Computed values

amorphous Ge$_{0.16}$As$_{0.31}$Se$_{0.53}$ / r2SCAN+rVV10 (remark: a learned potential made the glass) / dens. 4.327 g/cm3 / modulus of elasticity in tension 16.892 GPa / average coordination number 2.637 / average distance between bonded atoms 2.421 Å / ΔE$_{form}$ -0.088 eV per atom
amorphous aluminum calcium silicon oxynitride (Ca/(Al+Ca+Si) = 0.3, Si/(Al+Ca+Si) = 0.16, N/(N+O) = 0.38) / r2SCAN+rVV10 (remark: a learned potential made the glass) / mass density ρ$_m$ 2.94 g/cm3
amorphous Ti40La34Al26 oxide / r2SCAN+rVV10 (remark: a learned potential made the glass) / mass density ρ$_m$ 4.73 g/cm3
amorphous Ge$_{0.14}$Sb$_{0.36}$Te$_{0.5}$ / r2SCAN+rVV10 (remark: a learned potential made the glass) / mass density ρ$_m$ 5.79 g/cm3
amorphous Al$_{0.82}$Zr$_{0.13}$Ta$_{0.05}$O$_{1.62}$ / r2SCAN+rVV10 (remark: a learned potential made the glass) / mass density ρ$_m$ 3.98 g/cm3
amorphous Fe$_{0.71}$B$_{0.22}$C$_{0.07}$ / r2SCAN (remark: a learned potential made the glass) / mass density ρ$_m$ 7.17 g/cm3
amorphous Hf45Si28Mg18Ti9 oxide / r2SCAN+rVV10 (remark: a learned potential made the glass) / mass density ρ$_m$ 6.05 g/cm3
amorphous silicon aluminum lanthanum oxynitride (Al/(Si+Al+La) = 0.34, La/(Si+Al+La) = 0.15, N/(N+O) = 0.39) / r2SCAN+rVV10 (remark: a learned potential made the glass) / mass density ρ$_m$ 3.63 g/cm3
amorphous Ti56Co44 / r2SCAN (remark: a learned potential made the glass) / mass density ρ$_m$ 6.37 g/cm3
amorphous Si$_{0.47}$Al$_{0.25}$Zn$_{0.16}$La$_{0.12}$O$_{1.655}$ / r2SCAN+rVV10 (remark: a learned potential made the glass) / mass density ρ$_m$ 3.42 g/cm3
amorphous hafnium zirconium oxynitride (Zr/(Hf+Zr) = 0.09, N/(N+O) = 0.47) / r2SCAN+rVV10 (remark: a learned potential made the glass) / dens. 9.596 g/cm3 / modulus of elasticity in tension 164.365 GPa / ⟨CN_cation⟩ 5.920 / average distance between bonded atoms 2.138 Å / ΔE$_{form}$ -2.747 eV per atom
amorphous Ge$_{0.11}$Si$_{0.1}$As$_{0.17}$Se$_{0.62}$ / r2SCAN+rVV10 (remark: a learned potential made the glass) / dens. 3.918 g/cm3 / modulus of elasticity in tension 13.232 GPa / average coordination number 2.593 / average distance between bonded atoms 2.371 Å / ΔE$_{form}$ -0.210 eV per atom
amorphous Hf$_{0.44}$Ba$_{0.27}$Si$_{0.2}$Al$_{0.09}$O$_{1.685}$ / r2SCAN+rVV10 (remark: a learned potential made the glass) / mass density ρ$_m$ 6.24 g/cm3
amorphous Ge$_{0.25}$As$_{0.45}$Se$_{0.3}$ / r2SCAN+rVV10 (remark: a learned potential made the glass) / dens. 4.703 g/cm3 / modulus of elasticity in tension 29.343 GPa / average coordination number 2.946 / average distance between bonded atoms 2.453 Å / ΔE$_{form}$ -0.022 eV per atom
amorphous Ta$_{0.59}$Bi$_{0.41}$O$_{2.09}$ / r2SCAN+rVV10 (remark: a learned potential made the glass) / mass density ρ$_m$ 8.20 g/cm3
amorphous In$_{0.16}$Ge$_{0.06}$Te$_{0.61}$Se$_{0.17}$ / r2SCAN+rVV10 (remark: a learned potential made the glass) / dens. 5.572 g/cm3 / modulus of elasticity in tension 22.022 GPa / average coordination number 2.873 / average distance between bonded atoms 2.759 Å / ΔE$_{form}$ -0.137 eV per atom